SiO2 (silica) [P1, No. 1], point defect B(Si) (site 4 of 4), sublattice concentration 1/8 | PBE | total spin magnetic moment of the cell 1 Bohr magnetons | largest local spin magnetic moment μ_spin 0.378 Bohr magnetons
HfNi2Si2(100) surface [I4/mmm, No. 139], 3.7 Å thick layer | PBEsol | specific surface energy 2.3 J/m2
ScAlO3 (scandium aluminate) [R3c, No. 161] | PBE | elastic tensor component C13 89.76 GPa | elastic tensor component C33 249.2 GPa | elastic tensor component C44 95.89 GPa | Hill-averaged Poisson ratio 0.267 | polycrystalline longitudinal sound velocity 8.839 km s⁻¹ | S-wave velocity of the polycrystalline material 4.980 km s⁻¹ [experiment: ScAlO3 (Pnma): longitudinal speed of sound = 9.25 km/s (polycrystal, bulk density 4.15 g/cm3); ScAlO3 (perovskite, Pnma): transverse speed of sound = 5.72 km/s (isotropic aggregate value)]
Mo2CoPtSi8 [P2/m, No. 10] | PBE | DOS within ~0.4 eV of E_F 0.379 states/eV per atom
Mo2S3Se [Cm, No. 8] | rev-vdW-DF2 | a-axis length 12.62 Å | b-axis lattice constant 3.204 Å | lattice parameter c 5.544 Å | mass per unit volume 5.498 g cm⁻³ | mean nearest-neighbor separation 2.429 Å | conventional unit cell angle β 98.32 °
NiCuAl2(110) surface [P4/mmm, No. 123], 8.3 Å thick layer | PBE | mean nearest-neighbor separation 2.492 Å | height difference between the highest and lowest nuclei in the film 6.375 Å | shortest nearest-neighbor distance 2.410 Å
Ga4AlP5(11-20) surface [R3m, No. 160], 3.8 Å thick layer | vdW-DF-cx | IP 5.5 eV
Zn4TeSe3 [P-43m, No. 215] | PBEsol | electron effective mass 0.09 m0
Sn2BiNbO6 [R3] | HSE06@PBE | theoretical direct band gap 3.449 eV
Al4P2AsSb(11-20) surface [R3m, No. 160], 10.1 Å thick layer | LDA | IP 5.2 eV
W3Se4S2, two-dimensional structure | GFN1-xTB (tight binding) (remark: doubtful: the cell and its end members may not have kept one structure) | E_mix (reference: WSe2 and WS2 sheets of the same type) -7.742 meV atom⁻¹
K2TaBiO6 [Fm-3m, No. 225] | WC | K_0 131 GPa
MgZnO2 [P-6m2, No. 187], point defect F(O) (next to 3 Mg and 2 Zn), sublattice concentration 1/16 | PBE | theoretical maximum gap around the Fermi energy 1.144 eV | theoretical electronic gap between occupied and empty levels 0.000 eV [experiment: Mg0.5Zn0.5O (alloy): band gap = 4.5 eV (film)]
Ga3AlAs4 [P3m1, No. 156], point defect v(As) (q = 0) (site 4 of 4), 32-atom supercell, referenced to the pure elements | LDA (remark: doubtful: it includes the strain energy of another functional's geometry) | formation energy E_f 3.2 eV
Cd5S3Se2 [I-4m2], (100) surface, 6.3 Å film | LDA (remark: doubtful: it includes the strain energy of another functional's geometry) | specific surface energy 0.6 J/m2
In4Se3S [Pm, No. 6] | PET-MAD-S 1.6+D3(BJ) (machine-learned potential) | K_0 33 GPa
Ge3Sn [P-4m2, No. 115], point defect Sn(i) (q = 0), in the germanium-rich limit, using a cell of 32 atoms | MACE-MPA-0 (machine-learned potential) (remark: doubtful: a label or description may not fit the structure that was computed) | formation energy E_f 2.5 eV
orthorhombic tin monosulfide [Pnma, No. 62], point defect In(Sn), doped with 6.25% indium | rev-vdW-DF2 (remark: doubtful) | total spin magnetic moment of the cell 0.097 Bohr magnetons | largest local spin magnetic moment μ_spin 0.023 Bohr magnetons
Ta4CN [P-3m1, No. 164], point defect C(N) (q = 0), simulation box of 24 atoms | SCAN | DOS within ~0.4 eV of E_F 0.324 states/eV per atom
Ni3Al4 [P-1, No. 2], point defect Ni(Al) (q = 0) (site 2 of 2), simulation box of 35 atoms | LDA | DOS within ~0.4 eV of E_F 0.554 states/eV per atom
tetradymite-type Sb2SeTe2 [R-3m, No. 166], two-dimensional structure, 3 monolayers | PET-OMat-S+D3(BJ) (machine-learned potential) | energy of cleavage 0.4 J/m2
VRuO4(010) surface [Cmmm, No. 65], 6.7 Å thick layer | PBE | DOS within ~0.2 eV of E_F 0.751 states/eV per atom
HfZrO4 [P21/c], (001) surface, 10.7 Å film | HSE06@PBE | electron affinity χ 2.3 eV
Si5Ge3 [P-43m, No. 215] | PBEsol | isotropic shear modulus μ (Hill approximation) 58.28 GPa | isotropic Young's modulus in the Voigt–Reuss–Hill (VRH) scheme 142.1 GPa | Hill-averaged Poisson ratio 0.219 | calculated Vickers hardness (empirical relation) 8.801 GPa | polycrystalline longitudinal sound velocity 6.754 km s⁻¹ | S-wave velocity of the polycrystalline material 4.051 km s⁻¹
Cd4ZnSe4S [Cm, No. 8] | PBEsol | V/N 26 Å^3/atom
PtCuAl4 [I422, No. 97], point defect Sn(Al), sublattice concentration 1/16 | PBE | DOS within ~0.4 eV of E_F 0.356 states/eV per atom
TaNbP2 [C2, No. 5] | PET-MAD-S 1.6 (machine-learned potential) | V/N 16 Å^3/atom
SrH4O3 [Pmc2_1, No. 26], two-dimensional structure, 2 monolayers | HSE06@PBE | theoretical direct band gap 5.873 eV
WMo2ReS8, Nb substituting for Mo (site 2 of 2) in a sheet, 25% Nb | PBE | vertical distance between the top and bottom atoms 3.284 Å | mean distance between the dopant and its 6 nearest neighbours 2.453 Å | relative change in area per atom -1.782 %
B1 indium nitride(001) surface, 11.6 Å thick layer | LDA (remark: doubtful) | DOS within ~0.2 eV of E_F 0.087 states/eV per atom
Pb2Be2MgS5(100) surface [C2/m, No. 12], 12.9 Å thick layer | HSE06@PBE | IP 5.8 eV
AgAlS2 (silver aluminium sulfide) [P3m1, No. 156], point defect P(S) (6-fold site), doped with 25% phosphorus | PBEsol | a-axis length 3.466 Å | lattice parameter c 6.850 Å | mean distance between the dopant and its 6 nearest neighbours 2.563 Å | relative variation of the volume per atom -0.553 %